First-principles data

| Crystal | Symmetry | System | Theory | Remark | ΔH relative to R-3c [meV atom⁻¹] |
|---|---|---|---|---|---|
| LiNbO₃ | Cc, No. 9 | at a pressure of 12 GPa | DFT-PBE | doubtful: it includes the strain energy of another functional's geometry | -39.83 |